{"formula": "F-doped GaN (P63mc, 2.78% of N sites substituted, 1.2×10²¹ cm⁻³)", "case": "neutral dopants repeated periodically, r2SCAN lattice constants of the undoped host, site symmetry m (Cs), SOC neglected", "xc": "DFT-r2SCAN", "remark": "not checked against measurements; another form is close in energy, and other methods may prefer it; one dopant per cell can't show mixed charge states", "number of free charge carriers in the host bands per impurity atom": 0.00}
{"formula": "InGaZnO4 (R3m) with V on 11.1% of the Ga sites (1.4×10²¹ cm⁻³)", "case": "crystal with Ga and Zn in separate layers, periodic array of neutral dopants, at the undoped r2SCAN lattice, site symmetry m, no spin-orbit coupling", "xc": "DFT-r2SCAN", "remark": "not checked against measurements; another form is close in energy, and other methods may prefer it; one dopant per cell can't show mixed charge states", "number of free charge carriers in the host bands per impurity atom": 0.00}
{"formula": "S-substituted AlN (P63mc, N-site dopant fraction 1.39%, dopant density 6.7×10²⁰ cm⁻³)", "case": "neutral dopants repeated periodically, r2SCAN lattice constants of the undoped host, site symmetry m (Cs), SOC neglected", "xc": "TASK on r²SCAN geometries", "remark": "not checked against measurements; one dopant per cell can't show mixed charge states", "number of free charge carriers in the host bands per impurity atom": 0.00}
{"formula": "O-substituted 2H-MoS2 (P63/mmc, 1% of S replaced, N_O = 3.7×10²⁰ cm⁻³)", "case": "layered bulk crystal, periodic neutral dopants, pristine r2SCAN+rVV10 cell, no SOC", "xc": "r²SCAN on r²SCAN+rVV10 geometries", "remark": "not checked against measurements", "number of free charge carriers in the host bands per impurity atom": 0.00}
{"formula": "GaN (P63mc) with Bi on 1.39% of the N sites (6.1×10²⁰ cm⁻³)", "case": "periodic array of neutral dopants, at the undoped r2SCAN lattice, no spin-orbit coupling", "xc": "LAK on r²SCAN geometries", "remark": "not checked against measurements", "number of free charge carriers in the host bands per impurity atom": 0.00}
{"formula": "SnO2:Se (P42/mnm, 4.17% of the Sn sublattice, [Se] = 1.1×10²¹ cm⁻³)", "case": "periodic neutral impurities, r2SCAN lattice of the undoped host, spin-orbit coupling neglected", "xc": "HSE06 on r²SCAN geometries", "remark": "not checked against measurements; one dopant per cell can't show mixed charge states", "number of free charge carriers in the host bands per impurity atom": 0.00}
{"formula": "Si3Ge in the P-4m2 structure with 1.56% substitution of Ge by N (1.9×10²⁰ cm⁻³)", "case": "ordered alloy, periodic neutral dopants, undoped r2SCAN lattice, site symmetry m, no SOC", "xc": "TASK on r²SCAN geometries", "remark": "not checked against measurements; another form is close in energy, and other methods may prefer it; one dopant per cell can't show mixed charge states", "number of free charge carriers in the host bands per impurity atom": 0.00}
{"formula": "2H-MoTe2 (P63/mmc) with F on 6.25% of the Te sites (1.6×10²¹ cm⁻³)", "case": "bulk layered crystal, periodic array of neutral dopants, at the undoped r2SCAN+rVV10 lattice, site symmetry 3m, no spin-orbit coupling", "xc": "HSE06 on r²SCAN+rVV10 geometries", "remark": "not checked against measurements; another form is close in energy, and other methods may prefer it; one dopant per cell can't show mixed charge states", "number of free charge carriers in the host bands per impurity atom": 0.00}
{"formula": "3C-SiC (F-43m) with Tl on 1.56% of the C sites (7.6×10²⁰ cm⁻³)", "case": "periodic array of neutral dopants, at the undoped r2SCAN lattice, no spin-orbit coupling", "xc": "TASK on r²SCAN geometries", "remark": "not checked against measurements; one dopant per cell can't show mixed charge states", "number of free charge carriers in the host bands per impurity atom": 0.00}
{"formula": "AlN (P63mc) with Te on 6.25% of the N sites (3.0×10²¹ cm⁻³)", "case": "periodic array of neutral dopants, at the undoped r2SCAN lattice, no spin-orbit coupling", "xc": "DFT-r2SCAN", "remark": "not checked against measurements; the structure may be peculiar to so small a cell; one dopant per cell can't show mixed charge states", "number of free charge carriers in the host bands per impurity atom": 0.00}
{"formula": "Cd-doped 3C-SiC (F-43m) with 3.12% of the Si sites substituted (1.5×10²¹ cm⁻³)", "case": "periodic neutral impurities, r2SCAN lattice of the undoped host, spin-orbit coupling neglected", "xc": "LAK on r²SCAN geometries", "remark": "not checked against measurements; one dopant per cell can't show mixed charge states", "number of free charge carriers in the host bands per impurity atom": 0.00}
{"formula": "heavily doped AlSb (F-43m) with 3.12% substitution of Sb by O ([O] = 5.4×10²⁰ cm⁻³)", "case": "periodic neutral dopants, r2SCAN+rVV10 lattice of the undoped material, dopant site symmetry 3m, SOC not included", "xc": "DFT-r2SCAN", "remark": "not checked against measurements; one dopant per cell can't show mixed charge states", "number of free charge carriers in the host bands per impurity atom": 0.00}
{"formula": "In2O3 (Ia-3) with As on 3.12% of the In sites (9.5×10²⁰ cm⁻³)", "case": "periodic array of neutral dopants, site beside 6 O, at the undoped r2SCAN lattice, site symmetry 1, no spin-orbit coupling", "xc": "HSE06 on r²SCAN geometries", "remark": "not checked against measurements; another form is close in energy, and other methods may prefer it; one dopant per cell can't show mixed charge states", "number of free charge carriers in the host bands per impurity atom": 0.00}
{"formula": "Mn-doped 3C-SiC (F-43m) with 3.12% of the C sites substituted (1.5×10²¹ cm⁻³)", "case": "neutral dopants repeated periodically, r2SCAN lattice constants of the undoped host, site symmetry m (Cs), SOC neglected", "xc": "HSE06 on r²SCAN geometries", "remark": "not checked against measurements; another form is close in energy, and other methods may prefer it; one dopant per cell can't show mixed charge states", "number of free charge carriers in the host bands per impurity atom": 0.00}
{"formula": "anatase TiO2 (I41/amd) with Ce on 6.25% of the Ti sites (1.8×10²¹ cm⁻³)", "case": "periodic array of neutral dopants, at the undoped r2SCAN lattice, no spin-orbit coupling", "xc": "HSE06 on r²SCAN geometries", "remark": "not checked against measurements", "number of free charge carriers in the host bands per impurity atom": 0.00, "theoretical band gap Eg of the undoped host [eV]": 3.605}
{"formula": "zinc-doped 3C-SiC (F-43m) with [Zn_Si] = 7.6×10²⁰ cm⁻³ (1.56% of that sublattice)", "case": "periodic neutral impurities, r2SCAN lattice of the undoped host, spin-orbit coupling neglected", "xc": "LAK on r²SCAN geometries", "remark": "not checked against measurements; one dopant per cell can't show mixed charge states", "number of free charge carriers in the host bands per impurity atom": 0.00}